First-principles data

Calculations on rutile-phase TiO2 containing 1 Be and 2 Sb in place of Ti atoms per 16 formula units (energetically most favorable arrangement found, stress-free (P1), referred to the ideal rutile cell with a ≤ b) with LDA (remark: the same calculation in r2SCAN+rVV10 missed its lab check; the rutile cell is partly reconstructed; the rutile cell can't hold a distortion that may lower it; the cell is polar, so this may be a frozen ferroelectric's response; undoped rutile TiO2 comes out much too soft) yield a soft-mode frequency along a of 81 cm-1, a soft-mode frequency along b of 90 cm-1, a soft-mode frequency along c of 83 cm-1, a soft-mode share of the ionic permittivity along a of 0.32, a soft-mode share of the ionic permittivity along b of 0.29 and a soft-mode share of the ionic permittivity along c of 0.42.
Calculations on Au_Nb in trigonal LN with G₀W₀@r²SCAN + r²SCAN relaxation energies (remark: spin-orbit coupling matters here, and is left out; less sure for a partly filled d or f shell; the host's gap is unsure; not converged with the cell's size; not checked against measurements) yield a transition level above valence band (0/-2) of 2.61 eV.
With ωB97M-V/SMD//B3LYP-D4, we obtain for the aqueous cleavage of the Si-H bond of Si(CH3)3-H (a cluster model of hydrogen-rich SiC or SiCO) by F⁻ (extra explicit waters: 3, etchant: 1 M, mechanism: associative) (remark: this method missed its lab check) a Gibbs energy of the product complex relative to the separated reactants (25 °C) of 4.4 kJ/mol.
Calculations on a V_O–H complex near the o-Hf0.5Zr0.5O2(100)/a-SiO2 interface (3.0 Å beyond interface 1, inside orthorhombic Hf0.5Zr0.5O2) with HSE06 (remark: one site in one model; includes a wider rearrangement of the stack; this method missed its lab check) yield a transition level above valence band of orthorhombic Hf0.5Zr0.5O2 (0/-1) of 5.05 eV.
Calculations on 2D NbOClI of NbOI2 type with alternating Cl–I bridge order and metal pairing across Cl (in a form with the cell's two metals shifted opposite ways, on the polar form's lattice) with PBEsol (remark: not checked against measurements) yield an energy relative to the polar form of 2.11 meV per 8-atom cell.
With r²SCAN on HSE06 geometries, we obtain for B on Ge's site next to interstitial F in zinc-blende SiGe (F-43m) (an ordered alloy, charge -1, spin 1/2, about Cs symmetry, nucleus: F with 1 Si at 1.65 Å, part of the defect, 2.24 Å from the atom with the most spin) (remark: this charge is never the stable one; probably depends on the cell's size) a net spin on the atom (in its Voronoi cell) of 0.036 electrons.
With r²SCAN+rVV10, we obtain for the band of the umbrella of CH3 bonded to Si (3 modes per cell) at the reacting site after the step O-H* + SiMe3(NMe2) → O-SiMe3* + HNMe2 on TiN(111), with a full layer of O in the places of the next N, and H on one O in three (0.9 nm² cell) (remark: not checked against measurements; an idealized termination; the product may have lower forms) an infrared intensity (per cell, field normal to the surface) of 24 km/mol.
Calculations on a nearest-neighbor Zr_Y–Zr_Y pair in cubic yttrium(III) oxide (charge -1, spin 1/2, on the Y site with 6 O at a mean 2.28 Å and the Y site with 6 O at a mean 2.28 Å, about C1 symmetry, nucleus: O with 1 Zr at 2.17 Å and 3 Y at 2.26 to 2.31 Å, 2.17 Å from the atom with the most spin) with r²SCAN on HSE06 geometries (remark: in a test radical the isotropic part was over 25% off the all-electron value) yield an isotropic ¹⁷O hyperfine coupling a of -9.83 MHz and an axial ¹⁷O hyperfine coupling b (A∥ = a + 2b) of -3.79 MHz.
Calculations on the fragmentation of surface-bound Zr(CH3)2 into Zr(CH3) and CH3 adsorbates on ZrSi2(021) (Si as the terminating layer, unit cell edges c < a < b) with harmonic transition-state theory on optB88-vdW//rev-vdW-DF2 (remark: the same calculation in rev-vdW-DF2 missed its lab check on barriers; the barrier may be too low, as DFT didn't follow the whole path) yield a log10 of the forward rate constant in s⁻¹ (200 °C) of 9.7, a log10 of the forward rate constant in s⁻¹ (300 °C) of 10.2, a log10 of the forward rate constant in s⁻¹ (400 °C) of 10.5 and a log10 of the backward rate constant in s⁻¹ (300 °C, per site at unit coverages) of 4.3.
Calculations on the reaction Ru(cymene)(tmm)* → Ru(tmm)* + cymene* on Ru(0001) precovered with 7.5 O per nm² (1.59 nm² cell, cymene: p-cymene, tmm: trimethylenemethane) with harmonic transition-state theory on rev-vdW-DF2 (remark: this method missed its lab check on clean surfaces' barriers; the path may rise further; only an estimate, as no saddle converged; may be too fast, as any rise to the separated fragments isn't counted) yield a log10 of the forward rate constant in s⁻¹ (200 °C) of -4.5, a log10 of the forward rate constant in s⁻¹ (300 °C) of -1.5 and a log10 of the forward rate constant in s⁻¹ (400 °C) of 0.6.
With rev-vdW-DF2, we obtain for the reaction CoCp(CO)2* → Co(CO)2* + (Cp)* on Co/Si-terminated CoSi(100) precovered with 6.4 Cl per nm² (1.56 nm² cell) (remark: the surface itself rearranges; the layer rearranges into a higher form than its reference, and a lower one may exist; DFT didn't follow the whole path) a Co-C distance in the transition state (breaking bond) of 2.56 Å, a magnitude of the transition state's imaginary frequency (rigid slab) of 74 cm-1, a net Bader charge on the adsorbate in the transition state of -0.52 e and a zero-point correction to the forward barrier of -0.08 eV.
Calculations on diffusion of the interstitial F in bulk CsCl-type RhAl with r²SCAN (remark: not checked against measurements) yield a migration barrier of 0.66 eV.
With HSE06 on r²SCAN geometries, we obtain for an O atom (bonded to 2 In and 2 Ga; to 2 In and 1 Ga without the defect; 2.79 Å from the defect) at an O vacancy holding one H (charge -1; as H on metal; the missing O was bonded to 1 In and 2 Ga; nearest metals Ga at 1.7 Å, Ga at 1.9 Å, In at 2.2 Å, In at 3.2 Å and Ga at 3.5 Å) in indium gallium oxide (amorphous, 1 In per 2 Ga) (remark: such values missed their lab check; a learned potential made the glass; the structure isn't a minimum in HSE06; metals trap two of the electrons, and in HSE06 such forms are almost never as stable as charge +1) a quadrupole coupling C_Q of ¹⁷O of 3.00 MHz.
Calculations on a nearest-neighbor S_N–V_B pair in c-boron nitride (charge -2, atom: B with 3 N at 1.55 to 1.56 Å and 1 S at 1.79 Å, 1.8 Å from the defect) with r²SCAN yield a Bader charge of B (ground state) of 2.08 e and a change in the Bader charge of B (from the perfect crystal) of -0.11 e.
Calculations on a nearest-neighbor Ge_La–O_i pair in hexagonal lanthanum(III) oxide (charge +2, spin 1/2, about C1 symmetry, nucleus: La with 7 O at 2.31 to 2.72 Å, 3.64 Å from the atom with the most spin) with PBEsol on HSE06 geometries yield a net spin on the atom (in its Voronoi cell) of 0.007 electrons.
Calculations on the reaction MoH2Cp2* → MoH2(Cp)* + (Cp)* on Mo(110) precovered with 1.7 (Cp) per nm² (1.75 nm² cell) with harmonic transition-state theory on optB88-vdW//rev-vdW-DF2 (remark: the same calculation in rev-vdW-DF2 missed its lab check on clean surfaces' barriers; an adsorbate's ring lies on the surface, and has nearly left its metal; may be too fast, as any rise to the separated fragments isn't counted) yield a log10 of the forward rate constant in s⁻¹ (200 °C) of 10.0, a log10 of the forward rate constant in s⁻¹ (300 °C) of 10.6 and a log10 of the forward rate constant in s⁻¹ (400 °C) of 10.9.